Calculated properties

Calculations on an isolated sheet of Zn$_{2}$PBr (two monolayers in the same orientation, bromine above zinc) with r2SCAN yield a calculated band gap of 0.45 eV.
With PBE, we obtain for ZnCdTe$_{2}$ (P3m1, No. 156) ((1+1) SL) a calculated band gap of 0.62 eV.